Simulation summary

crystal; system; theory; result
gaseous CH3CF2CH3; name: 2,2-difluoropropane; ωB97X-D3(BJ); zero-point energy 2.404 eV
gaseous CuCp2; name: bis(cyclopentadienyl)copper; ωB97X-D3(BJ); zero-point energy 4.534 eV
gaseous SeO(OH)2⁺; doublet, cation of: dihydroxooxoselenium; ωB97X-D3(BJ); "zero-point energy 0.817 eV; lowest vibrational frequency in the harmonic approximation 192 cm⁻¹; highest vibrational frequency in the harmonic approximation 3723 cm⁻¹"
gaseous Ni(CO)2⁻; doublet, anion of: dicarbonylnickel; ωB97X-D3(BJ); "zero-point energy 0.397 eV; lowest vibrational frequency in the harmonic approximation 46 cm⁻¹; highest vibrational frequency in the harmonic approximation 1969 cm⁻¹"